Q: What does DFT-PBEsol give for In1 Ir2 Mg1 (Fm3̄m)?
A: The electron-phonon interaction constant lambda is 0.113 and the electron mean free path at 300 K is 34.57 nm.

Task: estimate the SOGGA11 result for Ca1 Cu1 Ir1 Si2 (I4̄m2).
Answer: density of states within about 0.2 eV of the Fermi energy 0.435 states/eV per atom

Q: What does rev-vdW-DF2 give for Co3 Zn1 (P4/mmm)?
A: The lowest zone-center optical phonon frequency (negative if imaginary) is 137.8 cm⁻¹.

Task: estimate the optB88-vdW result for YMnSi (P4/nmm).
Answer: magnetic moment per atom 0.6 Bohr magnetons per atom

Q: What does DFT-HSE06 give for Ca2 Ni1 Rh3 (R3̄m)?
A: The E_form is -0.4 eV/atom.

Task: estimate the DFT-r2SCAN result for Cs1 Ga1 Se2 (C2/c).
Answer: lowest zone-center optical phonon frequency (negative if imaginary) 26.25 cm⁻¹, mean electronic dielectric constant ε∞ 3.986 and mean long-wavelength refractive index 1.996

Q: What does optB88-vdW give for Ag5 Mg1 Sr1 (I4̄m2)?
A: The calculated bandgap is 0.0 eV.

Task: estimate the r²SCAN+rVV10 result for ordered Ta₂Ge₀.₅Si₀.₅ (I422) (in the Hf₄GeSi lattice).
Answer: density of states within about 0.2 eV of the Fermi energy 0.554 states/eV per atom

Q: What does r²SCAN+D3(BJ) give for SrZrP2O8 (C2/m)?
A: The lowest zone-center optical phonon frequency (negative if imaginary) is -44.58 cm⁻¹, the mean electronic dielectric constant ε∞ is 2.920 and the mean long-wavelength refractive index is 1.709.

Task: estimate the HSEsol result for Co3 Pd1 Si4 (R3).
Answer: calculated bandgap 0.0 eV

Task: estimate the DFT (LDA) result for Cd1 Cu1 Mg1 Se4 Zn1 (I4̄) (at p = 4 GPa).
Answer: density of states within about 0.2 eV of the Fermi energy 0.530 states/eV per atom

Task: estimate the DFT-PBEsol result for C1 Hf1 Mo1 N1 (P6̄).
Answer: bulk modulus B 261 GPa